tetragonal Ga2AlP2Sb (I-4m2)
functional: PBE
mass density: 4.106 g/cc
average distance from each atom to its closest neighbor: 2.454 Å
a-axis lattice constant: 4.065 Å
c-axis length: 17.14 Å
avg. NN distance at the P site (4 neighbors): 2.423 Å

FeWN2 (P-6m2)
functional: SevenNet-l3i5 (machine-learned potential)
volume: 10.0 Å3/atom